Q: What does HISS give for a vacant O site near the interface of Al-doped HfO₂/SiO₂ on Si(001) (0.2 Å into the amorphous HfO2 from interface 3, the second interface of SiO2 with HfO2, total charge 0, reaction: the O vacancy + H2 → 2 H on its cations) (remark: one path at one site in one model; not checked against measurements)?
A: The formation energy of the initial state from the neutral site and gas-phase H₂ is -0.03 eV, the ΔE_TS vs. neutral site + H₂(g) is 0.39 eV and the FS energy referenced to the separated reactants, neutral site and gas-phase H₂ is -0.10 eV.

Task: estimate the r²SCAN result for the recoil ejection of H from the surface of Si₀.₅Ge₀.₅(100) with Si–OH and Ge–H on each dimer, the two orientations alternating along the row (kick along the outward normal to the H atom, which has 1 H-Ge bond to the surface and lies 0.64 Å below the highest atom, 1.22 nm² cell at 0 K) (remark: Bader's method divides the host's own bonds unreliably).
Answer: mean Bader charge on the bonded Ge neighbors before the kick 0.19 e

Task: estimate the DD-RSH-CAM result for Ir substituting for Zn (Ir_{Zn}) in Zn₄SeS₃ in P-43m (an ordered alloy).
Answer: zero-phonon line for electron capture in charge state +1 2.59 eV, reorganisation energy λ for electron capture by a centre of charge +1 0.43 eV, average phonon energy for electron capture in charge state +1 33 meV, lower bound on the electron–phonon coupling strength (Huang–Rhys S) for electron capture at defect charge +1 13.1, classical electron capture barrier for charge state +1 2.72 eV and peak emission energy E_em for electron capture at charge +1 (if radiative) 2.16 eV

Task: estimate the DD-PBE0 on HSE06 geometries result for Al substituting for Ga complexed with Zn substituting for Ga (Al_{Ga}–Zn_{Ga}) in β-gallium(III) oxide in C2/m (charge 0, spin 1/2, on the Ga site with 4 O at a mean 1.84 Å and the Ga site with 6 O at a mean 2.00 Å, about C1 symmetry, nucleus: Al with 6 O at 1.87 to 1.99 Å, part of the defect, 1.96 Å from the atom with the most spin).
Answer: ²⁷Al nuclear quadrupole coupling constant (NQCC) 2.76 MHz and net spin within the atom's Voronoi cell -0.006 electrons

Task: estimate the rev-vdW-DF2 + harmonic transition-state theory result for near-surface diffusion of atomic H into the Mo(111) slab (1.9 H atoms/nm², from its most stable site up to 2.15 Å deep to that 2.15 to 4.3 Å deep, no tunneling) (remark: this method missed its lab check).
Answer: log₁₀ k (T = 200 °C, k in s⁻¹) 10.7, log₁₀ k (T = 300 °C, k in s⁻¹) 11.2 and log₁₀ k (T = 400 °C, k in s⁻¹) 11.5

Q: What does r2SCAN+rVV10 give for a 3-atom Mn cluster on the β-Si₃N₄(10-10) surface with NH₂ and NH groups at 4.5 and 4.5 per nm², respectively (lowest form found, unreacted with the surface) (remark: this method missed its lab check; may include a change of the surface itself)?
A: The −E_form per atom of the adsorbed cluster, relative to isolated adatoms (positive = stable) is 0.67 eV, the energy to remove one atom from the cluster as an isolated adatom is 1.33 eV and the E_b/n relative to isolated gas-phase atoms (positive = bound) is 1.33 eV.

Task: estimate the RPBE result for YCoSi₂ in Cmcm.
Answer: cell parameter a 4.0646 Å, lattice parameter b 16.3521 Å and length of lattice vector c 4.007 Å

Task: estimate the ωB97M-V/SMD//B3LYP-D4 result for Hf-O bond breaking by H₃PO₄(aq) in HfO₂ modeled as a Hf(OH)₃-OHf(OH)₃ cluster (2 further explicit waters, etchant at 1 mol/L, a path on which the metal first binds the new group) (remark: this method missed its lab check; includes the metal's uptake of water; the metal may hold too few waters; forms with a further bridge, which can be much lower, were left out).
Answer: E_el(reactant complex) − E_el(separated reactants) -158.9 kJ/mol, electronic energy of the Hf–O bond-forming first transition state with respect to the separated reactants -154.2 kJ/mol, ΔE_el(INT1, bond intact, new non-aqua ligand on the metal) vs. separated reactants -165.5 kJ/mol, electronic energy change from the isolated reactants to transition state 2 (hydrogen transfer) -162.5 kJ/mol, second-intermediate electronic energy (bond not yet cleaved, incoming non-water group coordinated to the metal, zero at infinitely separated reactants) -211.9 kJ/mol and electronic energy change from the separated reactants to transition state 3 (hydrogen transfer) -185.5 kJ/mol

Task: estimate the LAK on r2SCAN+rVV10 geometries result for γ-InSe (R3m) with Cl on 6.25% of the Se sites (1.1×10²¹ cm⁻³) (bulk layered crystal, periodic array of neutral dopants, site beside 3 In (in its layer's upper half, along z), at the undoped r2SCAN+rVV10 lattice, no spin-orbit coupling) (remark: the same calculation in HSE06 missed its lab check).
Answer: calculated band-gap change ΔE_g for jellium electron doping of the pure host to the same carrier concentration -0.001 eV

Q: What does PBEsol give for tin replacing niobium at the pure screw (1/2)⟨111⟩ dislocation in niobium metal in Im-3m (Burgers vector 1/2⟨111⟩, line along ⟨111⟩, one defect per 8.5 Å of line)?
A: The bulk value of the shortest Sn bond length is 2.87 Å and the Löwdin partial charge of Sn in bulk material is -0.37 e.

Task: estimate the r²SCAN result for an In atom (bonded to 5 O; to 6 O without the defect; 2.54 Å from the defect) at an O vacancy holding one H (charge +1; as H on metal; the missing O was bonded to 1 In and 3 Ga; nearest metals Ga at 1.9 Å, Ga at 2.1 Å, Ga at 2.5 Å, In at 2.5 Å and Ga at 3.2 Å) in amorphous In-Ga-Zn oxide (In:Ga:Zn = 1:4:1) (remark: such values missed their lab check, which had only other elements; a learned potential made the glass).
Answer: ¹¹⁵In NQCC (C_Q) 215 MHz and η (EFG) 0.45

Q: What does rev-vdW-DF2 give for CH₃ on the hfac-covered Ir(211) surface (1.6 hfac nm⁻²) (1.82 nm² cell, hfac: hexafluoroacetylacetonate)?
A: The shortest C–Ir bond length between adsorbate and surface is 2.10 Å, the shortest H–Ir bond length between adsorbate and surface is 1.89 Å and the maximum C–H bond distance in the adsorbate is 1.19 Å.